revPBE gives orthorhombic NiCo<sub>2</sub>Ir in No. 25 (remark: doubtful: it includes the strain energy of another functional's geometry) a ΔH<sub>f</sub> of 0.01 eV atom⁻¹.